Relaxed structures from a DFT study of an O vacancy near the interface of amorphous SiO2 on monolayer MoS2

They can include metastable forms and reference structures, such as a clean host or a free molecule. Learned potentials proposed many of the starting structures, and made any amorphous part.

A periodic cell (H8Mo16O85S32Si41, charge +1, net moment 1 μB), relaxed in r2SCAN+rVV10:
182
Lattice="12.6898 0 0 0 10.9897 0 0 0 22.2049" pbc="T T T"
S 0.92 0.079 1.522
S 4.085 0.081 1.518
S 7.253 0.079 1.518
S 10.434 0.07 1.509
S 2.5 2.836 1.517
S 5.677 2.83 1.519
S 8.847 2.821 1.517
S 12.022 2.826 1.513
S 0.92 5.579 1.521
S 4.09 5.576 1.529
S 7.255 5.563 1.529
S 10.436 5.568 1.519
S 5.672 8.321 1.522
S 8.848 8.321 1.516
S 12.017 8.312 1.524
S 2.517 8.319 1.554
Mo 0.917 1.913 3.07
Mo 4.087 1.918 3.066
Mo 7.262 1.909 3.073
Mo 10.434 1.903 3.066
Mo 2.502 4.661 3.079
Mo 5.672 4.654 3.081
Mo 8.851 4.65 3.072
Mo 12.021 4.659 3.069
Mo 0.912 7.404 3.081
Mo 4.099 7.402 3.089
Mo 7.265 7.404 3.065
Mo 10.428 7.4 3.071
Mo 8.841 10.147 3.064
Mo 12.02 10.148 3.067
Mo 2.504 10.163 3.085
Mo 5.67 10.156 3.076
S 0.909 0.085 4.63
S 4.089 0.1 4.619
S 7.261 0.077 4.626
S 10.425 0.065 4.601
S 2.502 2.826 4.627
S 5.675 2.822 4.628
S 8.854 2.818 4.625
S 12.019 2.829 4.606
S 0.912 5.571 4.633
S 4.09 5.569 4.639
S 7.266 5.572 4.625
S 10.432 5.569 4.623
S 2.504 8.325 4.636
S 5.69 8.322 4.626
S 8.843 8.316 4.619
S 12.012 8.32 4.629
O 10.988 1.458 7.101
H 4.268 8.774 7.24
O 4.479 9.711 7.253
H 10.651 0.647 7.497
O 10.963 4.04 7.671
H 10.111 8.307 7.743
O 9.51 9.071 7.719
H 12.068 6.97 7.753
O 0.56 2.714 7.884
O 11.146 6.726 7.881
Si 11.618 2.611 8.047
O 7.033 9.797 8.046
Si 5.506 10.179 8.427
O 5.335 0.793 8.587
Si 10.889 5.316 8.681
O 2.998 1.978 8.765
Si 8.268 9.027 8.76
Si 1.473 2.253 9.158
O 7.863 7.518 9.163
O 9.395 5.388 9.257
Si 4.465 1.843 9.459
O 5.13 3.295 9.464
O 6.74 5.206 9.497
O 11.333 2.255 9.62
O 0.811 0.842 9.681
O 12.052 5.099 9.771
Si 8.047 6.074 9.839
O 5.143 9.402 9.789
O 8.626 9.779 10.139
O 1.33 3.381 10.334
Si 5.475 4.621 10.31
O 4.27 5.691 10.268
O 11.083 10.728 10.32
Si 12.054 1.027 10.415
O 1.694 5.981 10.413
Si 0.636 4.801 10.717
O 3.214 8.018 10.892
O 4.37 1.376 10.999
Si 9.613 10.667 11.022
O 9.024 1.194 11.111
Si 3.091 6.423 11.085
Si 4.289 9.194 11.152
O 8.129 6.052 11.457
O 5.728 4.347 11.888
O 12.399 1.374 11.957
O 10.586 5.862 12.026
Si 3.771 0.291 12.054
O 9.096 3.608 12.173
O 0.231 4.9 12.298
O 5.373 8.74 12.309
O 6.903 2.126 12.381
Si 8.526 2.103 12.361
Si 9.146 5.222 12.396
O 2.348 0.932 12.502
O 0.66 9.955 12.468
O 9.731 10.071 12.528
O 3.097 6.041 12.667
Si 0.814 0.549 12.815
O 12.55 7.492 12.801
Si 11.911 6.015 12.94
Si 5.978 3.269 13.06
O 4.768 0.057 13.341
O 7.297 10.256 13.45
Si 0.645 8.71 13.499
Si 5.771 9.768 13.516
O 8.995 1.294 13.705
O 4.587 2.743 13.705
O 2.183 8.25 13.796
Si 8.832 10.656 13.761
O 8.88 5.51 13.952
Si 2.754 6.753 14.081
O 6.818 3.872 14.32
O 0.492 0.813 14.367
O 11.424 5.869 14.483
O 1.571 5.997 14.918
O 5.576 9.025 14.927
O 12.667 9.262 14.885
O 4.118 6.8 14.963
Si 9.918 5.965 15.099
O 9.331 10.038 15.149
Si 4.01 2.807 15.223
O 2.782 3.825 15.246
O 9.363 7.422 15.529
Si 0.23 10.727 15.551
O 3.491 1.365 15.728
Si 6.726 3.636 15.922
Si 4.823 7.945 15.857
Si 1.77 4.809 16.009
O 5.157 3.366 16.237
Si 9.259 8.86 16.247
O 11.696 0.286 16.414
O 7.576 2.324 16.388
O 9.904 4.949 16.355
O 0.467 3.944 16.48
O 1.55 10.689 16.482
O 3.678 8.725 16.698
O 7.327 4.883 16.779
O 5.912 7.385 16.939
Si 2.607 0.823 16.968
O 7.882 9.088 17.1
O 10.552 8.911 17.203
O 2.406 5.436 17.373
Si 8.788 4.875 17.525
O 9.556 1.086 17.613
O 1.834 2.04 17.695
Si 11.127 0.834 17.818
Si 8.303 2.065 17.827
Si 0.561 3.045 17.853
O 3.585 0.085 18.021
Si 6.672 8.412 17.963
Si 3.857 9.481 18.119
O 11.917 2.204 18.192
O 8.868 3.497 18.369
O 9.083 6.125 18.484
O 5.454 9.369 18.518
H 6.677 0.773 18.709
O 12.672 8.472 18.722
Si 11.165 9.075 18.685
O 7.265 1.5 18.932
Si 2.075 5.23 18.962
O 11.288 10.678 18.97
O 0.923 4.071 19.058
O 2.747 8.841 19.111
O 7.392 7.846 19.3
H 3.957 4.124 19.425
O 1.527 6.583 19.633
Si 8.871 7.239 19.635
Si 1.33 8.184 19.588
O 10.102 8.307 19.662
O 3.415 4.832 19.781
O 8.857 6.588 21.118
O 0.992 8.795 21.054
H 8.146 5.968 21.304
H 1.754 8.966 21.616

A periodic cell (H8Mo16O85S32Si41, charge +1, net moment 1 μB), relaxed in r2SCAN+rVV10:
182
Lattice="12.6898 0 0 0 10.9897 0 0 0 22.2049" pbc="T T T"
S 0.756 0.102 1.485
S 3.927 0.105 1.475
S 7.104 0.102 1.482
S 10.276 0.097 1.488
S 2.339 2.861 1.48
S 5.523 2.854 1.477
S 8.695 2.851 1.483
S 11.865 2.858 1.489
S 0.756 5.603 1.498
S 3.928 5.596 1.489
S 7.108 5.592 1.491
S 10.291 5.595 1.505
S 2.352 8.341 1.523
S 5.519 8.343 1.486
S 11.855 8.337 1.5
S 8.697 8.351 1.491
Mo 0.762 1.934 3.04
Mo 3.932 1.941 3.026
Mo 7.106 1.934 3.038
Mo 10.277 1.936 3.038
Mo 5.517 4.68 3.041
Mo 8.697 4.677 3.047
Mo 7.113 7.429 3.038
Mo 2.346 10.188 3.046
Mo 5.514 10.184 3.036
Mo 8.682 10.174 3.047
Mo 11.867 10.173 3.046
Mo 2.346 4.684 3.05
Mo 11.866 4.683 3.059
Mo 0.754 7.428 3.06
Mo 3.939 7.421 3.05
Mo 10.273 7.428 3.057
S 0.761 0.107 4.604
S 3.928 0.126 4.582
S 7.094 0.107 4.599
S 10.272 0.098 4.583
S 2.35 2.847 4.596
S 5.517 2.848 4.593
S 8.691 2.845 4.6
S 11.869 2.845 4.596
S 0.761 5.598 4.618
S 3.937 5.591 4.606
S 7.106 5.595 4.597
S 10.271 5.593 4.612
S 5.526 8.344 4.586
S 8.68 8.343 4.604
S 11.858 8.347 4.615
S 2.352 8.352 4.607
H 10.967 1.025 6.522
H 4.819 9.136 6.659
H 11.981 6.642 7.252
O 4.641 9.876 7.252
O 11.073 1.194 7.463
O 11.029 3.896 7.74
H 10.226 8.16 7.695
O 9.641 8.936 7.683
O 11.189 6.583 7.796
O 0.659 2.616 8.009
O 7.202 9.802 8.04
Si 11.709 2.487 8.153
Si 5.68 10.15 8.448
Si 10.951 5.224 8.667
Si 8.427 8.989 8.728
O 5.481 0.713 8.888
O 3.1 1.899 8.969
O 7.952 7.508 9.192
Si 1.563 2.214 9.3
O 9.47 5.348 9.286
O 5.229 3.26 9.512
O 6.796 5.211 9.504
Si 4.574 1.809 9.614
O 5.34 9.213 9.73
O 11.449 2.224 9.758
O 12.094 5.06 9.797
Si 8.126 6.059 9.833
O 0.939 0.825 9.904
O 8.796 9.747 10.108
O 4.294 5.666 10.234
Si 5.52 4.635 10.278
O 1.426 3.403 10.427
O 1.728 6.005 10.427
Si 12.155 1.013 10.57
O 11.237 10.681 10.555
Si 0.679 4.817 10.741
O 3.312 7.999 10.921
O 9.117 1.165 11.125
Si 3.137 6.409 11.076
Si 4.434 9.146 11.055
Si 9.701 10.626 11.066
O 4.517 1.482 11.225
O 8.177 6.001 11.46
O 5.695 4.366 11.894
O 10.651 5.986 12.02
O 12.477 1.439 12.113
O 9.261 3.617 12.163
Si 8.682 2.119 12.348
O 0.274 4.985 12.325
O 5.454 8.806 12.301
O 7.04 2.194 12.367
Si 9.259 5.242 12.377
O 9.663 10.028 12.583
O 0.994 10.109 12.577
Si 3.998 1.178 12.691
O 3.176 6.011 12.663
O 12.672 7.615 12.741
O 2.422 1.339 12.79
Si 11.986 6.152 12.922
Si 0.933 0.699 12.971
Si 6.104 3.317 13.007
Si 0.81 8.78 13.493
O 7.246 10.414 13.532
O 4.67 10.963 13.483
O 4.662 2.53 13.645
Si 5.784 9.762 13.563
O 9.077 1.322 13.72
O 2.303 8.227 13.83
Si 8.823 10.692 13.806
O 8.968 5.478 13.94
Si 2.834 6.716 14.081
O 6.761 3.938 14.322
O 0.557 0.868 14.521
O 11.48 6.051 14.468
O 1.637 5.959 14.902
O 5.634 8.944 14.929
O 0.069 9.273 14.862
O 4.183 6.733 14.992
O 2.875 3.807 15.142
Si 9.969 6.037 15.079
O 9.289 10.078 15.204
Si 4.047 2.76 15.284
O 9.316 7.458 15.493
Si 0.275 10.695 15.613
O 3.515 1.322 15.726
Si 6.795 3.648 15.926
Si 4.874 7.889 15.889
Si 1.839 4.76 15.971
O 5.224 3.311 16.215
O 7.662 2.341 16.33
O 9.983 5.015 16.331
Si 9.233 8.87 16.274
O 0.55 3.866 16.414
O 11.706 0.187 16.451
O 1.59 10.639 16.555
O 3.733 8.696 16.707
O 7.393 4.896 16.754
Si 2.649 0.775 17.008
O 5.949 7.337 16.981
O 7.864 9.087 17.137
O 10.527 8.88 17.222
O 2.507 5.319 17.339
Si 8.868 4.906 17.501
O 9.584 1.063 17.611
O 1.907 2.024 17.697
Si 11.149 0.787 17.838
Si 8.364 2.083 17.797
Si 0.605 3.007 17.821
O 3.675 0.063 18.015
Si 6.693 8.369 18.02
O 11.97 2.156 18.147
Si 3.889 9.445 18.144
O 8.96 3.51 18.305
O 9.127 6.148 18.462
O 0.001 8.466 18.645
O 5.468 9.309 18.574
Si 11.175 9.041 18.696
H 6.81 0.757 18.779
O 7.275 1.591 18.878
Si 2.116 5.183 18.935
O 0.937 4.05 19.008
O 11.287 10.647 18.997
O 2.735 8.859 19.098
O 7.427 7.813 19.343
O 1.572 6.57 19.505
Si 1.325 8.162 19.55
H 3.779 3.906 19.749
Si 8.908 7.203 19.674
O 10.143 8.268 19.689
O 3.412 4.79 19.811
O 0.91 8.707 21.004
O 8.904 6.503 21.116
H 8.105 6.072 21.437
H 1.553 8.653 21.725

A periodic cell (H8Mo16O85S32Si41), relaxed in r2SCAN+rVV10:
182
Lattice="12.6898 0 0 0 10.9897 0 0 0 22.2049" pbc="T T T"
S 0.795 0.062 1.492
S 3.967 0.064 1.482
S 7.141 0.062 1.487
S 10.317 0.056 1.487
S 2.38 2.819 1.484
S 5.563 2.812 1.484
S 8.735 2.805 1.488
S 11.903 2.811 1.488
S 0.8 5.562 1.495
S 3.971 5.556 1.494
S 7.147 5.55 1.494
S 10.325 5.553 1.498
S 2.395 8.3 1.526
S 5.559 8.302 1.492
S 8.736 8.309 1.493
S 11.896 8.297 1.5
Mo 0.801 1.895 3.044
Mo 3.972 1.9 3.033
Mo 7.146 1.893 3.044
Mo 10.318 1.889 3.046
Mo 5.558 4.638 3.047
Mo 8.737 4.634 3.048
Mo 11.906 4.642 3.05
Mo 7.153 7.387 3.042
Mo 5.554 10.142 3.044
Mo 8.726 10.132 3.045
Mo 11.902 10.133 3.049
Mo 2.387 4.643 3.052
Mo 0.795 7.386 3.06
Mo 3.98 7.38 3.056
Mo 10.313 7.385 3.054
Mo 2.385 10.147 3.053
S 0.795 0.068 4.609
S 3.969 0.085 4.59
S 7.139 0.063 4.604
S 10.306 0.051 4.59
S 2.389 2.807 4.601
S 5.557 2.806 4.6
S 8.734 2.802 4.606
S 11.906 2.812 4.59
S 3.976 5.55 4.611
S 0.797 5.554 4.615
S 7.149 5.553 4.601
S 10.315 5.551 4.607
S 2.39 8.31 4.611
S 5.569 8.302 4.592
S 8.725 8.302 4.606
S 11.897 8.304 4.614
H 4.791 8.979 6.766
O 10.995 1.424 7.133
H 11.918 6.765 7.252
O 4.587 9.785 7.251
H 10.747 0.564 7.488
O 11.001 4.005 7.679
H 10.181 8.322 7.74
O 11.135 6.689 7.807
O 9.606 9.105 7.777
O 0.595 2.676 7.89
Si 11.651 2.574 8.051
O 7.117 9.826 8.095
Si 5.585 10.217 8.443
O 5.411 0.826 8.657
Si 10.934 5.304 8.652
O 3.044 1.968 8.787
Si 8.346 9.035 8.788
Si 1.516 2.247 9.164
O 7.927 7.518 9.156
O 9.462 5.388 9.289
Si 4.506 1.868 9.491
O 5.136 3.336 9.491
O 6.8 5.203 9.506
O 11.383 2.252 9.641
O 0.867 0.843 9.724
O 12.105 5.124 9.747
Si 8.106 6.079 9.837
O 5.189 9.44 9.803
O 8.69 9.75 10.196
O 1.374 3.396 10.323
Si 5.523 4.654 10.324
O 4.349 5.755 10.295
Si 12.105 1.034 10.441
O 1.759 5.992 10.408
O 11.142 10.728 10.362
Si 0.685 4.822 10.692
O 3.244 8.057 10.92
O 4.405 1.421 11.041
O 9.07 1.19 11.129
Si 3.14 6.457 11.091
Si 9.671 10.664 11.053
Si 4.333 9.225 11.154
O 8.171 6.069 11.459
O 5.775 4.368 11.903
O 12.444 1.394 11.985
O 10.629 5.875 12.021
Si 3.816 0.315 12.076
O 9.139 3.619 12.172
O 0.277 4.922 12.277
O 5.413 8.76 12.315
O 6.944 2.138 12.377
Si 8.568 2.114 12.364
Si 9.19 5.234 12.39
O 2.394 0.948 12.543
O 0.706 9.973 12.488
O 9.792 10.09 12.569
O 3.133 6.064 12.674
Si 0.858 0.567 12.838
O 12.595 7.51 12.803
Si 11.957 6.029 12.928
Si 6.022 3.279 13.062
O 4.813 0.069 13.365
Si 0.685 8.724 13.511
Si 5.816 9.779 13.524
O 7.342 10.273 13.455
O 9.029 1.318 13.72
O 4.632 2.754 13.713
O 2.22 8.262 13.82
Si 8.871 10.678 13.782
O 8.924 5.522 13.947
Si 2.794 6.765 14.091
O 6.869 3.869 14.325
O 0.528 0.826 14.391
O 11.47 5.882 14.473
O 1.616 6.001 14.93
O 5.635 9.023 14.931
O 0.012 9.273 14.897
O 4.159 6.811 14.972
Si 9.964 5.983 15.09
Si 4.056 2.812 15.231
O 9.354 10.067 15.177
O 2.83 3.833 15.258
O 9.409 7.442 15.513
Si 0.266 10.735 15.568
O 3.53 1.372 15.734
Si 6.776 3.636 15.927
Si 4.869 7.954 15.864
Si 1.817 4.815 16.023
O 5.207 3.364 16.242
O 9.95 4.966 16.344
Si 9.293 8.87 16.256
O 11.731 0.293 16.428
O 7.628 2.329 16.4
O 0.512 3.947 16.488
O 1.589 10.697 16.495
O 3.727 8.747 16.695
O 7.374 4.891 16.773
Si 2.65 0.829 16.977
O 5.947 7.386 16.952
O 7.915 9.085 17.108
O 10.586 8.922 17.206
O 2.45 5.438 17.386
Si 8.836 4.895 17.518
O 9.598 1.093 17.64
O 1.88 2.048 17.703
Si 11.169 0.836 17.838
Si 8.353 2.085 17.844
Si 0.605 3.051 17.864
O 3.631 0.093 18.027
Si 6.709 8.411 17.98
Si 3.896 9.487 18.128
O 11.963 2.207 18.201
O 8.928 3.52 18.363
O 9.124 6.159 18.455
O 5.491 9.371 18.528
O 0.03 8.475 18.675
Si 11.21 9.071 18.686
H 6.747 0.789 18.765
O 7.309 1.545 18.953
Si 2.117 5.236 18.979
O 11.334 10.675 18.98
O 0.965 4.076 19.066
O 2.779 8.844 19.1
O 7.431 7.851 19.314
H 3.928 4.048 19.55
O 1.57 6.594 19.631
Si 8.912 7.238 19.643
Si 1.357 8.194 19.582
O 10.151 8.299 19.659
O 3.451 4.841 19.803
O 0.96 8.817 21.015
O 8.907 6.561 21.101
H 8.123 6.087 21.395
H 1.612 8.768 21.726

A periodic cell (H8Mo16O85S32Si41, charge +2), relaxed in r2SCAN+rVV10:
182
Lattice="12.6898 0 0 0 10.9897 0 0 0 22.2049" pbc="T T T"
S 0.705 0.12 1.606
S 3.868 0.125 1.609
S 7.04 0.119 1.599
S 10.22 0.114 1.599
S 2.286 2.875 1.611
S 5.457 2.868 1.604
S 8.632 2.864 1.594
S 11.81 2.871 1.604
S 0.703 5.615 1.617
S 3.866 5.614 1.614
S 7.044 5.61 1.598
S 10.231 5.608 1.606
S 2.296 8.364 1.64
S 5.452 8.363 1.607
S 8.633 8.364 1.592
S 11.807 8.358 1.604
Mo 10.217 1.952 3.15
Mo 7.05 7.445 3.149
Mo 0.703 1.95 3.164
Mo 3.874 1.956 3.164
Mo 7.047 1.951 3.156
Mo 2.287 4.7 3.177
Mo 5.458 4.697 3.161
Mo 8.636 4.694 3.153
Mo 11.805 4.699 3.169
Mo 0.697 7.445 3.172
Mo 3.877 7.44 3.175
Mo 10.215 7.444 3.154
Mo 2.288 10.203 3.174
Mo 5.457 10.2 3.16
Mo 8.625 10.189 3.153
Mo 11.81 10.191 3.159
S 0.697 0.123 4.726
S 3.875 0.131 4.722
S 7.045 0.122 4.716
S 10.213 0.114 4.696
S 2.288 2.864 4.726
S 5.464 2.868 4.719
S 8.634 2.866 4.712
S 11.802 2.864 4.711
S 0.694 5.616 4.735
S 3.879 5.608 4.73
S 7.051 5.614 4.709
S 10.207 5.613 4.712
S 2.287 8.365 4.729
S 5.468 8.363 4.713
S 8.623 8.355 4.7
S 11.796 8.363 4.718
H 10.722 1.1 6.679
H 4.788 9.149 6.848
H 11.939 6.757 7.069
O 10.815 1.333 7.611
H 10.118 8.128 7.638
O 9.468 8.855 7.647
O 11.195 6.726 7.682
O 4.553 9.564 7.689
O 0.494 2.7 7.929
O 10.909 4.037 7.852
Si 11.562 2.607 8.215
O 7.168 9.945 8.199
O 5.422 0.949 8.586
Si 5.656 10.33 8.557
O 3.002 2.031 8.668
Si 10.985 5.439 8.652
Si 8.359 9.004 8.778
Si 1.506 2.37 9.147
Si 4.457 1.984 9.336
O 9.546 5.679 9.341
O 7.712 7.596 9.299
O 5.008 3.48 9.37
O 6.916 5.115 9.548
O 12.225 5.348 9.694
O 11.462 2.361 9.849
O 0.976 1.001 9.879
Si 8.111 6.155 9.885
O 8.927 9.69 10.127
O 5.397 9.891 10.13
O 1.511 3.617 10.225
Si 5.534 4.71 10.248
O 4.527 5.971 10.298
O 1.902 6.226 10.423
Si 12.205 1.124 10.585
Si 0.804 5.029 10.626
O 11.336 10.75 10.568
O 4.362 1.516 10.928
Si 9.795 10.636 11.05
O 9.204 1.169 11.056
Si 3.293 6.607 11.12
O 3.542 8.245 11.139
Si 4.829 9.144 11.372
O 8.15 6.081 11.514
O 5.6 4.233 11.83
O 10.657 5.917 11.99
O 12.553 1.475 12.142
O 9.188 3.647 12.098
O 7.062 2.088 12.155
Si 8.708 2.12 12.248
O 0.367 5.074 12.21
Si 4.009 1.072 12.391
Si 9.235 5.26 12.378
O 5.907 8.504 12.406
O 0.97 10.06 12.564
O 9.674 10.073 12.584
O 4.67 10.511 12.642
O 3.295 6.105 12.661
O 12.611 7.622 12.701
O 2.487 1.17 12.755
Si 6.132 3.165 12.87
Si 11.995 6.128 12.868
Si 0.953 0.641 12.978
O 4.775 2.174 13.494
Si 0.747 8.747 13.495
Si 5.954 9.626 13.585
O 9.084 1.385 13.663
O 7.259 10.505 13.663
Si 8.893 10.76 13.826
O 8.978 5.482 13.946
O 2.225 8.182 13.89
Si 2.867 6.71 14.101
O 6.8 3.761 14.185
O 11.518 5.995 14.423
O 0.627 0.815 14.534
O 1.753 5.794 14.841
O 12.669 9.255 14.839
O 2.864 3.501 14.859
O 4.226 6.791 14.99
O 5.414 9.139 14.983
Si 4.069 2.507 15.131
Si 10.012 6.042 15.06
O 9.376 10.128 15.205
O 9.414 7.504 15.441
O 3.603 1.063 15.623
Si 0.292 10.641 15.622
Si 6.803 3.533 15.81
Si 1.964 4.509 15.801
O 5.221 3.161 16.018
Si 4.85 7.92 15.954
O 7.667 2.251 16.277
O 0.61 3.768 16.314
O 9.981 5.035 16.318
Si 9.334 8.896 16.268
O 11.78 0.199 16.489
O 1.639 10.469 16.501
O 7.364 4.819 16.607
Si 2.689 0.622 16.935
O 6.05 7.414 16.916
O 3.703 8.572 16.87
O 2.828 4.896 17.113
O 7.951 9.12 17.115
O 10.623 8.884 17.22
Si 8.809 4.892 17.431
O 1.929 1.901 17.52
O 9.635 1.092 17.577
Si 0.687 2.938 17.741
Si 8.368 2.051 17.761
Si 11.186 0.802 17.864
O 3.689 0.004 18.018
Si 6.771 8.42 18.008
O 12.034 2.158 18.168
O 8.901 3.507 18.246
Si 3.919 9.406 18.258
O 9.008 6.144 18.396
O 5.527 9.326 18.574
Si 2.303 5.11 18.662
O 1.691 6.583 18.722
Si 11.217 9.05 18.727
H 6.845 0.692 18.77
O 7.296 1.536 18.841
O 0.066 8.564 18.76
O 1.141 3.979 18.889
O 11.261 10.66 19.024
O 7.472 7.876 19.347
O 2.791 8.887 19.285
Si 1.419 7.989 19.462
Si 8.919 7.178 19.649
O 3.515 4.992 19.712
O 10.182 8.208 19.653
H 3.732 4.152 20.121
O 1.07 7.846 21.019
O 8.93 6.46 21.079
H 8.142 6.021 21.416
H 1.743 7.965 21.701

A periodic cell (H8Mo16O85S32Si41, charge +2), relaxed in HSE06+D3(BJ):
182
Lattice="12.6898 0 0 0 10.9897 0 0 0 22.2049" pbc="T T T"
S 0.651 0.175 1.646
S 3.815 0.18 1.649
S 6.986 0.175 1.64
S 10.166 0.17 1.639
S 5.403 2.923 1.646
S 8.577 2.92 1.636
S 11.756 2.927 1.644
S 6.991 5.664 1.639
S 10.177 5.663 1.648
S 5.398 8.418 1.648
S 8.579 8.419 1.632
S 11.752 8.413 1.643
S 2.233 2.93 1.652
S 0.648 5.668 1.657
S 3.812 5.667 1.655
S 2.241 8.418 1.678
Mo 0.65 2.005 3.184
Mo 3.82 2.01 3.185
Mo 6.993 2.006 3.179
Mo 10.163 2.008 3.17
Mo 8.581 4.749 3.175
Mo 2.233 4.754 3.198
Mo 5.405 4.752 3.183
Mo 11.751 4.754 3.19
Mo 0.642 7.499 3.191
Mo 3.822 7.494 3.195
Mo 6.997 7.499 3.169
Mo 10.161 7.5 3.175
Mo 8.571 10.244 3.174
Mo 11.756 10.246 3.178
Mo 2.234 10.257 3.192
Mo 5.403 10.255 3.181
S 0.643 0.177 4.725
S 3.82 0.186 4.722
S 6.992 0.176 4.716
S 10.16 0.17 4.694
S 2.234 2.918 4.726
S 5.41 2.922 4.721
S 8.58 2.921 4.713
S 11.749 2.919 4.709
S 0.64 5.671 4.734
S 3.825 5.663 4.731
S 6.998 5.669 4.711
S 10.153 5.668 4.712
S 2.231 8.419 4.727
S 5.414 8.416 4.709
S 8.568 8.411 4.699
S 11.742 8.418 4.716
H 10.708 1.119 6.659
H 4.812 9.136 6.822
H 11.947 6.745 7.059
O 10.834 1.336 7.587
H 10.122 8.119 7.616
O 9.467 8.838 7.616
O 11.208 6.718 7.672
O 4.563 9.563 7.65
O 10.941 4.031 7.846
O 0.517 2.688 7.908
Si 11.588 2.599 8.196
O 7.167 9.917 8.188
Si 5.658 10.312 8.537
O 5.428 0.929 8.581
Si 11.005 5.433 8.641
O 3.027 2.044 8.672
Si 8.373 8.995 8.757
Si 1.522 2.367 9.129
Si 4.48 1.972 9.336
O 9.565 5.657 9.328
O 7.754 7.586 9.302
O 5.057 3.455 9.375
O 6.934 5.116 9.543
O 12.245 5.358 9.68
O 1 0.992 9.849
O 11.494 2.344 9.827
Si 8.138 6.142 9.877
O 8.954 9.704 10.084
O 5.385 9.865 10.102
O 1.511 3.611 10.205
Si 5.565 4.69 10.251
O 4.543 5.934 10.303
O 1.928 6.209 10.416
Si 12.236 1.11 10.563
Si 0.818 5.026 10.61
O 11.355 10.747 10.556
O 4.382 1.504 10.927
O 9.222 1.164 11.043
Si 9.813 10.634 11.024
Si 3.316 6.578 11.121
O 3.577 8.211 11.15
Si 4.854 9.126 11.358
O 8.177 6.058 11.503
O 5.642 4.213 11.831
O 10.671 5.895 11.981
O 12.6 1.452 12.115
O 9.21 3.628 12.102
O 7.089 2.072 12.168
Si 8.733 2.103 12.243
O 0.381 5.072 12.191
Si 4.039 1.055 12.387
Si 9.255 5.239 12.371
O 5.952 8.504 12.375
O 9.679 10.055 12.547
O 0.999 10.034 12.554
O 4.706 10.495 12.623
O 3.305 6.069 12.657
O 12.606 7.613 12.693
O 2.521 1.133 12.755
Si 6.158 3.147 12.876
Si 12.006 6.115 12.853
Si 0.983 0.614 12.96
O 4.798 2.16 13.492
Si 0.762 8.723 13.482
O 9.12 1.357 13.645
Si 5.984 9.614 13.56
O 7.286 10.489 13.659
Si 8.919 10.737 13.801
O 8.999 5.465 13.935
O 2.227 8.136 13.872
Si 2.88 6.675 14.093
O 6.818 3.736 14.195
O 11.534 5.972 14.405
O 0.64 0.793 14.508
O 0.01 9.238 14.826
O 2.913 3.49 14.899
O 1.785 5.76 14.852
O 5.431 9.116 14.944
Si 10.034 6.023 15.046
O 4.245 6.774 14.966
Si 4.108 2.484 15.139
O 9.411 10.097 15.169
O 9.443 7.484 15.42
O 3.638 1.043 15.621
Si 0.322 10.624 15.599
Si 6.841 3.496 15.816
Si 1.996 4.492 15.828
Si 4.875 7.903 15.919
O 5.266 3.115 16.029
Si 9.361 8.875 16.239
O 7.712 2.217 16.273
O 0.651 3.735 16.33
O 10.005 5.027 16.308
O 11.814 0.174 16.473
O 1.67 10.46 16.471
O 7.401 4.775 16.619
O 3.735 8.551 16.839
Si 2.723 0.596 16.925
O 6.078 7.397 16.872
O 2.828 4.91 17.147
O 7.974 9.101 17.071
O 10.639 8.86 17.2
Si 8.85 4.855 17.43
O 1.971 1.869 17.525
O 9.676 1.046 17.581
Si 0.725 2.896 17.75
Si 8.417 2.014 17.751
Si 11.228 0.758 17.855
Si 6.801 8.397 17.965
O 3.716 10.956 18.004
O 12.076 2.108 18.165
O 8.965 3.463 18.225
Si 3.949 9.37 18.232
O 9.046 6.08 18.422
O 5.555 9.289 18.544
Si 2.332 5.057 18.71
O 0.095 8.492 18.714
Si 11.254 9.001 18.698
H 6.899 0.669 18.777
O 7.343 1.514 18.833
O 1.169 3.926 18.907
O 1.724 6.518 18.875
O 11.316 10.608 19.003
O 2.82 8.846 19.25
O 7.512 7.85 19.293
Si 1.439 7.98 19.481
Si 8.947 7.152 19.637
O 10.219 8.166 19.625
O 3.566 4.873 19.722
H 3.782 4.014 20.08
O 1.059 7.991 21.033
O 8.922 6.483 21.087
H 8.125 6.072 21.426
H 1.72 8.099 21.725
